Simulation summary

HISS predicts that a sheet of Ta3WSe8 in Cm (1 layer) has a work function Φ of 5.6 eV.